A (111) slab of orthorhombic Th2Hg3Sn3 (Pmmm) was studied in r2SCAN, where its work function Φ equals 3.8 eV.
TiGeSi (Cmcm) was studied in linear response in r2SCAN, where its r2SCAN e-ph coupling parameter λ (incl. SOC correction, if any) equals 0.18.
Within DD-r2SCANH with spin-orbit coupling, tetragonal Cu2InBSe4 (I-4) is found to have a DD-r²SCANH direct–fundamental gap difference E_g,dir − E_g of 0.00 eV.
tetradymite-type Bi2Te2Se (R-3m) was studied in r2SCAN+D4, where its LTC in the direction of easiest heat flow at room temperature from the phonon Boltzmann equation at the r2SCAN level equals 2.39 W m-1 K-1.
Within r2SCAN, monoclinic Mg5Pd2Ga5 (C2/m) is found to have a theoretical density of 5.26 g/cm3, a signed distance to the hull of all other phases (positive above) of 24 meV atom⁻¹, an atomization energy per atom of 2.95 eV atom⁻¹ and an electronic density of states at the Fermi level N(E_F) of 0.27 per eV per atom.
orthorhombic PrAu2In4 (Pnma) was studied in Meep, on r2SCAN, where its polarization extinction ratio (PER) of the wire grid at 193 nm equals 9.0 dB and its optical transmission through the wire-grid polarizer (WGP) at 193 nm equals 24 %.
Within Eliashberg theory (on r2SCAN's linear response, with PBEsol's spin-orbit correction), Ti4WC5 (R-3m) is found to have an electronic heat capacity coefficient calculated with r2SCAN, after any correction for spin-orbit interaction of 7.42 mJ/(mol K²), an anisotropic Eliashberg T_c (r2SCAN, with any spin-orbit correction) of 5.4 K, a λ_ep of 0.61, a T_c (iso. Eliashberg, r2SCAN, incl. any SOC correction) of 3.8 K, a relative width of the superconducting gap distribution on the Fermi surface in r2SCAN, with any spin-orbit coupling correction of 107 % and a clean-limit λ_L (r2SCAN, SOC-corrected where applicable) of 63 nm.
Within r2SCAN, harmonic, rhombohedral Sc5Zr3N8 (R-3m) (element: N) is found to have a 1D u_rms(N) at 298 K (r2SCAN) of 0.06 Å.